Simulation summary

rhombohedral In1 Mg2 Pd4 Sb1 in R3̄m / r²SCAN / ρ × λ (worst axis) 13.0 ×10⁻¹⁶ Ω m²
monoclinic Ca1 Cr1 O5 Si1 in C2/c / r2SCAN+U / stiffness matrix element C11 235 GPa / stiffness matrix element C12 80.3 GPa / stiffness matrix element C13 68.4 GPa / stiffness matrix element C22 331 GPa / stiffness matrix element C23 83.8 GPa / stiffness matrix element C33 291 GPa